DFT results

[r2SCAN on HSE06 geometries] cubic Y2O3 (Ia-3), Al on Y's site, charge -1, spin 1/2, on the Y site with 6 O at a mean 2.28 Å, about C1 symmetry, nucleus: Y with 6 O at 2.22 to 2.47 Å, 3.77 Å from the atom with the most spin (remark: hardly checked against measurements for such a metal; the orbital term is left out, and may be large; the isotropic part lacks core polarization): isotropic ⁸⁹Y hyperfine coupling a = -46.9 MHz, axial ⁸⁹Y hyperfine coupling b (A∥ = a + 2b) = -4.57 MHz